First-principles data

Calculations on Fe3CoNi in R3m with EAM (force field) (remark: not the ground state) yield a lowest optical-branch frequency at the BZ center (negative for an imaginary mode) of 62.88 cm⁻¹.
With SevenNet-l3i5 (machine-learned potential), we obtain for Br6 Ge1 Sc1 Tl1 in P312 a lowest optical-branch frequency at the BZ center (negative for an imaginary mode) of 20.63 cm⁻¹.
With PET-OMAD-S (machine-learned potential), we obtain for CaMgAuIn in Cmc21 a lowest optical-branch frequency at the BZ center (negative for an imaginary mode) of 62.17 cm⁻¹.
Calculations on InPdPtLa in P6<sub>3</sub>mc, hexagonal with DFT (PBEsol) yield a lowest optical-branch frequency at the BZ center (negative for an imaginary mode) of 49.64 cm⁻¹.
With SevenNet-0 (machine-learned potential), we obtain for ZnTaTiC in R3m, rhombohedral a lowest optical-branch frequency at the BZ center (negative for an imaginary mode) of 87.54 cm⁻¹.
With DFT (PBEsol), we obtain for Ni<sub>2</sub>PdCoFe<sub>2</sub> in C2/m, monoclinic a lowest optical-branch frequency at the BZ center (negative for an imaginary mode) of 123.0 cm⁻¹.
Calculations on Na<sub>2</sub>CsF<sub>3</sub> in Immm, orthorhombic with DFT (PBEsol) yield a lowest optical-branch frequency at the BZ center (negative for an imaginary mode) of 63.41 cm⁻¹.
Calculations on Ni<sub>2</sub>Ti<sub>13</sub> in P-1, triclinic with DFT (PBEsol) yield a lowest optical-branch frequency at the BZ center (negative for an imaginary mode) of 75.93 cm⁻¹.
With MACE-MPA-0 (machine-learned potential), we obtain for AlGa<sub>5</sub>Mg<sub>6</sub> in Immm, orthorhombic a lowest optical-branch frequency at the BZ center (negative for an imaginary mode) of 55.80 cm⁻¹.
With DFT (PBEsol), we obtain for Fe2Co2Ge in R-3m a lowest optical-branch frequency at the BZ center (negative for an imaginary mode) of 189.0 cm⁻¹.
Calculations on In5P2As2Sb in Cm with MACE-MPA-0 (machine-learned potential) yield a lowest optical-branch frequency at the BZ center (negative for an imaginary mode) of 46.12 cm⁻¹.
Calculations on Sc<sub>2</sub>Fe<sub>2</sub>CSn<sub>2</sub> in C2/m, monoclinic with DFT (PBEsol) yield a lowest optical-branch frequency at the BZ center (negative for an imaginary mode) of 85.47 cm⁻¹.
Calculations on GaZn<sub>2</sub>CuY<sub>4</sub> in R-3m, rhombohedral with DFT (PBEsol) yield a lowest optical-branch frequency at the BZ center (negative for an imaginary mode) of 78.83 cm⁻¹.
Calculations on Al<sub>2</sub>Cu<sub>3</sub>Co<sub>2</sub> in R3m, rhombohedral with EAM (force field) yield a lowest optical-branch frequency at the BZ center (negative for an imaginary mode) of 37.53 cm⁻¹.
With PET-OMat-S (machine-learned potential), we obtain for BiAu<sub>3</sub>Mg<sub>2</sub> in P4/mmm, tetragonal a lowest optical-branch frequency at the BZ center (negative for an imaginary mode) of 26.61 cm⁻¹.
Calculations on Ti5ZnSb2 in I4/mcm with PET-OMAD-S (machine-learned potential) yield a lowest optical-branch frequency at the BZ center (negative for an imaginary mode) of 73.39 cm⁻¹.
With MACE-MPA-0 (machine-learned potential), we obtain for CuAgCo in C2/m, monoclinic a lowest optical-branch frequency at the BZ center (negative for an imaginary mode) of 75.62 cm⁻¹.
Calculations on SnTaSSe<sub>3</sub> in Pm, monoclinic with rVV10 yield a lowest optical-branch frequency at the BZ center (negative for an imaginary mode) of -28.37 cm⁻¹.
Calculations on NbScGe in I4/mmm, tetragonal with DFT (PBEsol) yield a lowest optical-branch frequency at the BZ center (negative for an imaginary mode) of 110.2 cm⁻¹.
With PET-MAD-S 1.6 (machine-learned potential), we obtain for PdPtSi<sub>2</sub> in Pmc2<sub>1</sub>, orthorhombic a lowest optical-branch frequency at the BZ center (negative for an imaginary mode) of 46.11 cm⁻¹.
With DFT (PBEsol), we obtain for Bi<sub>2</sub>In<sub>3</sub>La in C2/c, monoclinic a lowest optical-branch frequency at the BZ center (negative for an imaginary mode) of 13.96 cm⁻¹.
With DFT (PBEsol), we obtain for Y3GeTe2 in Immm a lowest optical-branch frequency at the BZ center (negative for an imaginary mode) of 62.39 cm⁻¹.
With DFT (PBEsol), we obtain for Cd3 S1 Se1 Te1 in Cc a lowest optical-branch frequency at the BZ center (negative for an imaginary mode) of 32.63 cm⁻¹.
Calculations on CsBiSTe in R3m with PET-OMat-S (machine-learned potential) yield a lowest optical-branch frequency at the BZ center (negative for an imaginary mode) of 38.37 cm⁻¹.
Calculations on Ti6C5O in C2/m with MACE-MPA-0 (machine-learned potential) yield a lowest optical-branch frequency at the BZ center (negative for an imaginary mode) of 210.5 cm⁻¹.
Calculations on NiPd<sub>5</sub> in R32, rhombohedral with DFT (PBEsol) yield a lowest optical-branch frequency at the BZ center (negative for an imaginary mode) of 77.49 cm⁻¹.
Calculations on CaSnN2 in R-3m with DFT (PBEsol) yield a lowest optical-branch frequency at the BZ center (negative for an imaginary mode) of 151.3 cm⁻¹, an average high-frequency dielectric constant of 7.382 and a zero-frequency electronic refractive index (directional average) of 2.717.
Calculations on CoPt2Cu2 in R-3m with EAM (force field) yield a lowest optical-branch frequency at the BZ center (negative for an imaginary mode) of 44.46 cm⁻¹.
With MACE-MPA-0 (machine-learned potential), we obtain for Mg8Au3Sn2 in Cmmm a lowest optical-branch frequency at the BZ center (negative for an imaginary mode) of 43.39 cm⁻¹.
With MACE-MPA-0 (machine-learned potential), we obtain for NiIrTiSc in F-43m, cubic a lowest optical-branch frequency at the BZ center (negative for an imaginary mode) of 88.21 cm⁻¹.
With EAM (force field), we obtain for Cu<sub>4</sub>Ag<sub>5</sub> in Fmm2, orthorhombic a lowest optical-branch frequency at the BZ center (negative for an imaginary mode) of 78.62 cm⁻¹.
Calculations on HfNb2N in P4/nmm with PET-MAD-S 1.6 (machine-learned potential) yield a lowest optical-branch frequency at the BZ center (negative for an imaginary mode) of 65.60 cm⁻¹.